orthorhombic Ni2FeMn (space group Pmmm, orthorhombic) (+0.75% equibiaxial strain in (010)) was studied in MACE-MPA-0 (machine-learned potential), where its atomic volume equals 11.7 Å^3/atom.
hexagonal Al3LaC3 (space group P63/mmc, hexagonal) (under 3 GPa) was studied in PET-OMat-S (machine-learned potential), where its atomic volume equals 13.3 Å^3/atom.